Computed values

Q: What does DFT-HSE06 give for Ir on Si's site in HfSiO4 (space group I41/amd) (remark: spin-orbit coupling matters here, and is left out; less sure for a partly filled d or f shell; the host's gap may be too narrow)?
A: The (2+/+) CTL above the VBM is 1.38 eV, the (2+/+) CTL below the CBM is 5.87 eV, the (+/0) CTL above the VBM is 2.21 eV, the (+/0) CTL below the CBM is 5.04 eV, the (0/-) CTL above the VBM is 3.85 eV and the (0/-) CTL below the CBM is 3.40 eV.

Task: estimate the r2SCAN ΔSCF on r2SCAN+rVV10 geometries result for an N atom (in C9H17N2Zr; bonded to 2 C and Zr) of the adsorbed product of the step O-H* + ZrCp(NMe2)3 → O-Zr(C5H5)(NMe2)2* + HNMe2 on amorphous HfO2 with 6.7 OH per nm² (coverage 0.84 per nm²) (remark: not checked against measurements; one small patch, and a learned potential made the glass; the product may have lower forms).
Answer: shift in N 1s binding energy from N bonded to 2 C and Zr in gas-phase ZrCp(NMe2)3 (mean over 3 atoms) -0.96 eV, initial-state part of the N 1s shift (relative to N bonded to 2 C and Zr in gaseous ZrCp(NMe2)3, a mean over 3 such atoms) -0.16 eV and final-state (screening) part of the N 1s shift (relative to N bonded to 2 C and Zr in gaseous ZrCp(NMe2)3, a mean over 3 such atoms) -0.80 eV

Task: estimate the PBEsol (partly with r2SCAN force constants) + T-matrix result for V on Al's site in alpha-Al2O3 (space group R-3c) (charge +2) (remark: not checked against measurements; the defect's scattering is probably a little low; a charged defect's resonance can depend on the cell's size).
Answer: lowest resonant phonon-scattering frequency, sharp or broad, from the scattering phase shifts 5.9 THz

Q: What does HISS give for an O vacancy near the interface of an amorphous Al₂O₃ layer on a WSe₂ monolayer (4.8 Å into the amorphous Al2O3 from interface 1, at a site bonded to 3 Al) (remark: one site in one model; a metastable level in HSE06; the same calculation in HSE06 missed its lab check)?
A: The CTL (+1/0) referenced to the VBM of single-layer WSe₂ is 0.66 eV.

Task: estimate the ωB97M(2) with measured sublimation enthalpies result for the reaction of MoO₂F₂ gas with 3 CH₃OH gas to form solid molybdenum, 3 HCHO(g), 2 H₂O(g) and 2 HF(g) (remark: the same calculation in ωB97M-V missed its lab check).
Answer: change in enthalpy on reaction, ΔH, at 298 K 2.63 eV

Task: estimate the r2SCAN+rVV10 result for the band of the bend of OH bonded to Si (mixed with the Si-O stretch of OH bonded to Si; motion of the slab's own bonds; the 3rd highest in wavenumber of 3 such; 3 modes per cell) at the reacting site after the step O-H* + RuCpEt(CO)2 → O-Ru(C5H5)(CO)2* + C2H6 on SiO₂(101) (α-cristobalite, 4.9 single silanols/nm²) (1.6 nm² cell) (remark: the product may have lower forms).
Answer: portion of the band attributable to the stated motion 48 %

Q: What does PBE0-D3(BJ)//ωB97X-D3(BJ) give for the W(CO)₄⁺ + THF + 2 e⁻ channel of gas-phase electron-impact ionization of W(CO)₄(thf) (thf: tetrahydrofuran) (remark: not checked against measurements)?
A: The 0 K thermochemical limit for the reaction is 9.76 eV.

Task: estimate the optB86b-vdW on r2SCAN geometries result for vacancy-mediated migration of Sn in molybdenum monocarbide (space group No. 187) (on C's site, paired with a vacancy of C, rich limits set by the pure elements or spontaneous vacancies, ignoring other compounds) (remark: the same calculation in r2SCAN missed its lab check; an upper bound; diffusion in real samples may be far faster).
Answer: activation energy of diffusion with equilibrium vacancies, Mo-rich 4.11 eV and activation energy of diffusion with equilibrium vacancies, C-rich 4.56 eV

Q: What does harmonic transition-state theory on rev-vdW-DF2 give for W–ring bond cleavage in adsorbed W(cyclo[CCHCHCHCHCH]) on W(110), giving W* and cyclo[CCHCHCHCHCH]* (remark: this method missed its lab check on barriers)?
A: The log₁₀(k_−1/s⁻¹), reverse step, per site with θ = 1 for each reacting adsorbate, T = 300 °C is 9.6.

Q: What does r2SCAN+rVV10 with HSE06 band edges give for Fe_Mg in CdMg₃Te₄ (space group No. 215) (an ordered alloy) (remark: this method missed its lab check on levels)?
A: The ZPL energy for electron capture by the +1 charge state is 1.92 eV, the Franck–Condon relaxation energy on electron trapping by the +1 charge state is 0.21 eV, the average phonon energy for electron capture in charge state +1 is 25 meV, the lower bound on the Huang–Rhys factor S for electron capture in charge state +1 is 8.4, the classical nonradiative multiphonon (NMP) barrier for electron capture in charge state +1 is 3.53 eV and the emission FWHM at 300 K for electron capture in charge state +1 is 0.25 eV.

Task: estimate the DFT-PBEsol result for a 3-atom Co cluster on Si(100)-(2×1), with one OH and one H on each dimer, and every OH on the same side of the row (lowest form found, including any reaction with the surface) (remark: the same calculation in r2SCAN+rVV10 missed its lab check; may include a change of the surface itself; an atom lies within the surface; the lowest form lies wholly beneath the top layer; it reacts with the surface, and a lower structure may well be missing).
Answer: per-atom energy with the bulk metal as zero 0.78 eV and average energy per atom needed to remove all atoms of the cluster from the surface to vacuum as free atoms 5.04 eV

Task: estimate the HSE06 ΔSCF result for an N atom (bonded to 4 Ga at 1.93 to 1.98 Å; 3.1 Å from the defect's centre; 6.0 Å into the GaN from the interface at the N face (000-1) of GaN) at an N vacancy (charge +1; 6.0 Å into the GaN from the interface at the N face (000-1) of GaN) in a stack of polar-oriented GaN with Si₃N₄ overlayers (remark: atoms' shifts narrowly missed their lab check; one small model of the interface).
Answer: shift in the nitrogen 1s core-electron binding energy from its mean inside the pristine GaN 0.51 eV

Q: What does PBE0-D3(BJ) on r2SCAN+rVV10 geometries give for one Ar atom in amorphous SiOₓ with x = 1.5 (modelled as Si44O66) (at one cell's bottleneck, in a ring of 8 Si and 7 O atoms, centred 2.11 Å from the nearest atom of the undisturbed glass, closest contact Ar to O 2.58 Å) (remark: not checked against measurements; the glass is a bond-switching model)?
A: The permeation activation energy EP (maximum along the most favorable pathway through the glass, measured from the free gas) is 1.24 eV and the migration energy Em (deepest site to the peak of the lowest-barrier path across the glass) is 1.45 eV.

Q: What does r2SCAN+rVV10 give for antipolar orthorhombic (Pbca) ZrO₂ doped with 6.25 cat.% La, charge-compensated by oxygen vacancies on 1.56% of the O sites (clamped to the polar phase's (001) plane at +3% biaxial strain, in its own lowest orientation, one quasi-random Zr30La2O63 cell) (remark: not checked against measurements)?
A: The pseudocubic lattice parameter, shortest axis is 4.940 angstrom, the intermediate pseudocubic lattice parameter is 5.239 angstrom and the longest edge of the pseudocubic cell is 5.459 angstrom.

Q: What does LAK with a full core hole on r2SCAN geometries give for an O atom (neighbours Zn at 1.88 Å (which has 4 O), Zn at 1.89 Å (3 O), Zn at 1.91 Å (4 O); 3.21 Å from the defect) at an O vacancy (charge 0; the missing O was bonded to 1 Ga and 3 Zn; nearest metals Zn at 1.6 Å, Zn at 1.7 Å, Ga at 1.8 Å, Zn at 2.3 Å and Zn at 3.5 Å) in amorphous Ga-Zn oxide (Ga:Zn = 1:2) (1 eV broadening, energy scale calibrated to ZnO's measured peak) (remark: not checked against measurements; a learned potential made the glass)?
A: The peak absorption cross section at the oxygen K edge (1st peak out of 4) is 1.02 Mb, the X-ray absorption cross-section σ at the 2nd of 4 O K-edge peaks is 0.76 Mb, the σ_peak (O K-edge XAS, peak 3 of 4) is 0.56 Mb and the O K-edge XAS peak cross-section (peak 4 of 4) is 0.51 Mb.

Task: estimate the DFT-r2SCAN result for an O atom (bonded to 3 Ga; 3.44 Å from the defect) at an O vacancy (charge +2; the missing O was bonded to 2 Ga and 1 Zn; nearest metals Ga at 1.8 Å, Zn at 2.4 Å, Ga at 2.5 Å, Ga at 3.2 Å and Ga at 3.5 Å) in a-Ga-Zn-O (cation ratio Ga:Zn = 5:1) (remark: such values missed their lab check; a learned potential made the glass).
Answer: ¹⁷O C_Q 4.77 MHz and asymmetry ηQ of the quadrupole coupling tensor 0.46

Q: What does rev-vdW-DF2//r2SCAN+rVV10 give for the removal of one surface atom as GaCl3(g) on initially bare GaAs(110), after adsorbing 8.9 HCl per nm² (1.35 nm² cell) (remark: not checked against measurements; a rebuilt layer, which a real surface needn't reach; an upper bound)?
A: The E_removal (easiest site found, any ligands from the surface) is 0.85 eV.

Task: estimate the ωB97M-V/SMD//B3LYP-D4 result for the first TS of the aqueous MoO₂(OH)-OMoO₂OH + H₃PO₄ reaction (Mo-O bond breaking, cluster model of MoO₃) (1 further explicit water, etchant at 1 mol/L, a path on which the metal first binds the new group; at this point: Mo-O forms).
Answer: Mo(central)–O(leaving) Wiberg index 0.76, IAO atomic charge at the Mo centre 1.95 e, q_IAO(leaving O) -0.79 e and Wiberg bond index of the forming Mo–O bond 0.04

Task: estimate the harmonic transition-state theory on r2SCAN+rVV10//rev-vdW-DF2 result for the reaction Mo((CH3)3CN)2(N(CH3)2)2* → Mo(CH3C(CH2)(CH3)N)((CH3)3CN)(N(CH3)2)2* + H* on Si-terminated tetragonal MoSi2(112) precovered with 2.4 N(CH3)2 per nm² (1.65 nm² cell) (remark: the same calculation in rev-vdW-DF2 missed its lab check on clean surfaces' barriers; the layer rearranges into a higher form than its reference, and a lower one may exist; may be too fast, as any rise to the separated fragments isn't counted).
Answer: log10 of the forward rate coefficient in s⁻¹ at 200 °C -5.9, log10 of the forward rate coefficient in s⁻¹ at 300 °C -2.8, log10 of the forward rate coefficient in s⁻¹ at 400 °C -0.6 and log10(sr) at 300 °C, with sr the reactive sticking coefficient without blocking by the layer -4.1

Q: What does DFT-r2SCAN give for P substituting for Ni at the metastable form of the coincidence interface of Si-terminated NiSi2(111) with N-terminated TiN(111) (most stable site, one solute atom per 0.88 nm², matched at 7:12 surface cells, rotated by 10.9°, TiN strained by -2.8% and -2.8%) (remark: an idealized interface, with no sites tried inside the TiN; the clean interface may be only metastable)?
A: The distance from the P solute to the nearest Ni atom is 2.19 angstrom, the distance from the P solute to the nearest Si atom is 2.27 angstrom, the distance from the P solute to the nearest N atom is 2.54 angstrom, the P solute charge from Bader analysis is -1.11 e and the V_Vor(P solute) is 14.0 Å³.

Q: What does DFT-r2SCAN give for Sᵢ in tungsten carbide (space group No. 187) (another low site, S takes a site of C and pushes that atom out, S next to 6 W and 9 C, host C displaced off the lattice sites, 0.05 Å from the nearest ideal C site)?
A: The net Bader charge of sulfur is -1.06 e and the V_Bader(S) is 12.8 Å³.

Task: estimate the DFT-HSE06 result for the As_Ge–B_Ge center in germanium (at the measured lattice, charge 0, C3v symmetry, local vibrational mode: the 2nd highest of 2).
Answer: vibrational wavenumber in the harmonic approximation using a cell with 64 sites and a single k point 470 cm^-1

Q: What does DFT-r2SCAN give for P at an Mo site in a-Mo₂C (mean over sites) (remark: not checked against measurements; a learned potential made the glass; some hops end in hardly any well; some hops differ from the host atom's; sites were chosen for an easy hop of the host's atom)?
A: The vacancy-mechanism activation energy referenced to Mo self-diffusion, ΔEm − Eb with Eb positive for attraction is 0.62 eV.

Q: What does DFT-r2SCAN give for the recoil ejection of InCl from the surface of reconstructed OH-terminated amorphous InGaZnO₄ after addition of HCl at 0.9 per nm² (kick along the outward normal to the group InCl as a whole, which has 5 In-O bonds to the surface and whose In lies 1.94 Å below the highest atom, 1.16 nm² cell at 0 K) (remark: a learned potential made the glass)?
A: The mean indium-oxygen bond length to the surface before the kick is 2.22 angstrom, the r(In–Cl) within the group, before the kick is 2.41 angstrom, the sum of Bader charges over the group's atoms prior to recoil is 1.23 e, the net atomic charge from Bader analysis of the In atom about to be kicked is 1.89 e and the average QTAIM charge of the O atoms directly bonded to it before the impulse is -1.29 e.